When orthorhombic Hf$_{4}$V$_{3}$Mn$_{5}$ in Amm2, No. 38 is calculated with r2SCAN, the compression modulus is 110 GPa.
When orthorhombic ordered Hf$_{0.5}$Zr$_{0.5}$Cr$_{2}$ in F222, No. 22 is calculated with r2SCAN, the compression modulus is 70 GPa.
When 3R-Nb$_{2}$CS$_{2}$ is calculated with r²SCAN+rVV10, the compression modulus is 75 GPa.
We ran r2SCAN on tetragonal V$_{2}$MoZn in P4/mmm, No. 123 and found that its compression modulus is 161 GPa.
When hexagonal Nb$_{3}$S$_{4}$ in P6$_{3}$/m, No. 176 is calculated with r2SCAN, the compression modulus is 94 GPa.
We ran r2SCAN on hexagonal MnFe$_{3}$ in P6$_{3}$/mmc, No. 194 and found that its compression modulus is 141 GPa.
We ran r2SCAN on Bi(SeO3)Cl in P212121 and found that its compression modulus is 24 GPa.
We ran r2SCAN on Pt12Zn3Al in P4/mmm and found that its compression modulus is 239 GPa.
When orthorhombic Sc$_{2}$RhCu in Pmma, No. 51 is calculated with r2SCAN, the compression modulus is 118 GPa.
We ran r²SCAN+rVV10 on MnGaSn2S5 in Cmc21 and found that its compression modulus is 27 GPa.
When ZnO in Pm-3n is calculated with r2SCAN, the compression modulus is 120 GPa. As measured, ZnO (zincite, P63mc) has a bulk modulus of 139.4 GPa (polycrystal, 298 K, adiabatic, 99% dense, ultrasonic interferometry).
When hexagonal LaZrNi$_{4}$Ga$_{2}$ in P$\bar{6}$m2, No. 187 is calculated with r2SCAN, the compression modulus is 116 GPa.
When monoclinic YMnZn$_{11}$ in C2/m, No. 12 is calculated with r2SCAN, the compression modulus is 92 GPa.
We ran r²SCAN+rVV10 on triclinic PbC$_{12}$N$_{4}$H$_{10}$Cl$_{2}$ in P$\bar{1}$, No. 2 and found that its compression modulus is 13 GPa.
We ran r2SCAN on hexagonal Na$_{2}$LiAu$_{3}$ in P6$_{3}$/mmc, No. 194 and found that its compression modulus is 57 GPa.
We ran r2SCAN on rhombohedral Ti$_{3}$V$_{3}$Au$_{2}$ in R32, No. 155 and found that its compression modulus is 146 GPa.